Computed values

formula  symmetry  system  functional  work function [eV]
LuAlSi  Cmcm, orthorhombic  (100) slab, 7.9 Å film  HSE06  3.76
AuCu  I41/amd  (101) surface, 10.3 Å film  HSE06  4.55
SrPdAgSi2  I-4m2  (100) surface, 4.3 Å film  PBEsol  3.47
LiSrZnF6  P312, trigonal  (11-20) slab, 7.7 Å film  HSE06  9.52